1. Mg2ZrPt9 (P4/mmm, No. 123), neutral vacant magnesium site (Va_Mg), 24-atom host supercell: r²SCAN+SOC DOS within ~0.4 eV of E_F 0.758 states/eV per atom
2. Y6Ge2As3Se (P-1), neutral As-on-Ge antisite, 36-atom cell: HSE06 hybrid DFT DOS within ~0.4 eV of E_F 0.234 states/eV per atom
3. MoCr4Pt (F-43m), neutral Mo-on-Pt antisite, 24-atom cell: r2SCAN meta-GGA DOS within ~0.4 eV of E_F 0.950 states/eV per atom
4. ZrOsAs (P31m, No. 157): r²SCAN+SOC DOS within ~0.4 eV of E_F 0.456 states/eV per atom
5. LaRh6Ge4 (P-6m2, No. 187): HSE06 hybrid DFT DOS within ~0.4 eV of E_F 0.294 states/eV per atom
6. ScZr4Se8 (R-3m), neutral Sc interstitial, 26-atom cell: HSE12s DOS within ~0.4 eV of E_F 0.397 states/eV per atom
7. RuCuZn2 (P4/mmm, No. 123), neutral vacant ruthenium site (Va_Ru), 32-atom host supercell: rMS-RPBEl DOS within ~0.4 eV of E_F 0.378 states/eV per atom
8. ZrPd14Au (P4/mmm, No. 123): GAM DOS within ~0.4 eV of E_F 1.252 states/eV per atom
9. Y5Zr3N8 (R-3m, No. 166), neutral vacant yttrium site (Va_Y) (site 1 of 3), 32-atom host supercell: r2SCAN meta-GGA DOS within ~0.4 eV of E_F 0.134 states/eV per atom
10. La3RhAl3Sn2 (P31m), Sb substituting for Sn, 1 in 6: HSE06 hybrid DFT DOS within ~0.4 eV of E_F 0.357 states/eV per atom
11. Ba2MgBiO6 (Fm-3m, No. 225): DFT (PBEsol) DOS within ~0.4 eV of E_F 0.719 states/eV per atom
12. Mg3Y3PtCuZn (P3, No. 143), neutral platinum-on-magnesium antisite (Pt_Mg), 27-atom host supercell: DFT (PBEsol) DOS within ~0.4 eV of E_F 0.752 states/eV per atom
13. B20 NiSi: rMS-RPBEl DOS within ~0.4 eV of E_F 0.344 states/eV per atom
14. Au15AgIn4 (P4/mmm, No. 123): r²SCAN+SOC DOS within ~0.4 eV of E_F 0.319 states/eV per atom
15. ZrPd6Zn (P4/mmm): r²SCAN+rVV10 DOS within ~0.4 eV of E_F 0.577 states/eV per atom
16. 4H-Ag (P6_3/mmc, No. 194), substitutional tantalum dopant (Ta_Ag) (site 2 of 2), 1 out of 36: r²SCAN+rVV10 DOS within ~0.4 eV of E_F 0.338 states/eV per atom